DFT results

formula, symmetry, case, method, remark, result
tetragonal TiPt2Al(110) surface, "P4/mmm, #123", 8.0 Å thin film, GGA-PBEsol, -, work function 4.6 eV
BaSiSe3, C2/m, "(001) surface, 10.7 Å film", PET-OMAD-S (machine-learned potential), -, surface energy 0.1 J/m2
orthorhombic ordered Ba0.5Ca1.5CoNaN, "Fmmm, #69", -, r2SCAN-L, -, density of states within about 0.4 eV of the Fermi level 0.556 states/eV per atom
tetragonal Zr6PdIn(100) surface, "I4/mmm, #139", 11.0 Å thin film, r²SCAN, -, density of states within about 0.2 eV of the Fermi level 1.129 states/eV per atom
hexagonal BaPdTe, "P63/mmc, #194", "neutral Te vacancy, 24 atoms/cell", HSEsol, -, calculated widest gap near the Fermi level 0.237 eV; calculated gap between filled and empty levels 0.237 eV
Rb2ThPbS4, P2/m, "Br substituting for S (next to 1 Pb, 3 Rb and 2 Th), 25% Br", r²SCAN, "doubtful: the cells may differ in a second way, such as a distortion that only some of them made, so their differences needn't come from the stated change", calculated widest gap near the Fermi level 1.864 eV; calculated gap between filled and empty levels 0.000 eV
orthorhombic TiTe, "Pnma, #62", -, r²SCAN, -, density of states within about 0.4 eV of the Fermi level 0.686 states/eV per atom
monoclinic Pd2Au3Sn2, "C2/m, #12", -, GGA-PBEsol, -, volume 18 Å³/atom
tetragonal ordered Ta0.5Nb2.5W(100) surface, "I4/mmm, #139", 9.1 Å thin film, PET-MAD-S 1.6 (machine-learned potential), -, surface energy 2.5 J/m2
orthorhombic Cu2GeS3, "Fdd2, #43", "P at the S position (site 1 of 3), site fraction 1/12", r²SCAN, -, calculated gap between filled and empty levels 0.000 eV
1T-PtSe2, "P-3m1, #164", "Sn at the Se position, site fraction 1/18", rMGGAC, -, density of states within about 0.4 eV of the Fermi level 0.102 states/eV per atom
orthorhombic BaCaCdAsBi(110) surface, "Cmc21, #36", 8.9 Å thin film, SCAN+rVV10, -, ionization potential 3.5 eV
orthorhombic GeS, -, "Si at the S position, dopant: Si, 6.25%", r2SCAN+rVV10, -, lattice constant a 10.50 Å; lattice constant b 3.619 Å; lattice constant c 4.435 Å; mean distance from the doped site to its 3 nearest neighbours 2.518 Å; change in volume per atom -0.593 %
rhombohedral YAlO3, "R-3c, #167", "neutral Al antisite on the Y site, 40-atom simulation cell, with respect to the elemental phases", PET-OMat-S (machine-learned potential), -, formation energy 3.2 eV
cubic LaNi4Cu, "F-43m, #216", "Ag at the Cu position, site fraction 1/4", rMS-RPBEl, -, density of states within about 0.4 eV of the Fermi level 0.949 states/eV per atom
rhombohedral AlB3P4, "R3m, #160", "Sb at the P position (site 3 of 4), site fraction 1/16", r²SCAN, -, substitution energy 2.6 eV